DFT results

With r2SCAN+rVV10, we obtain for the reaction N-AlMe(OiPr)* + H → N-Al(OiPr)(CH2)* + H2 (hydrogen abstraction by a radical; following N-H* + AlMe2(OiPr) → N-AlMe(OiPr)* + CH4; the grafted Al is bonded to one N and one NH2 of the surface) on AlN (10-10) surface, NH2:Al = 1:1 and H:N = 1:1 in the top layer, NH2 on Al and H on N (periodic surface cell, 0.93 nm²) a d(H–H) at the TS (bond formed) of 0.95 Å, a transition-state interatomic distance of the C–H bond broken in the reaction of 1.33 Å and a minimum possible magnitude of the imaginary frequency at the saddle point of 1037 1/cm.

With PW6B95-D3(BJ)//ωB97X-D3(BJ), we obtain for the pre-reaction complex of the gas-phase oxidative addition RhCl(PF3) + H2 → RhH2Cl(PF3) (S = 1) (remark: not checked against measurements) a relative enthalpy ΔH at 298 K (isolated reactants taken as zero) of -13.9 kJ mol⁻¹.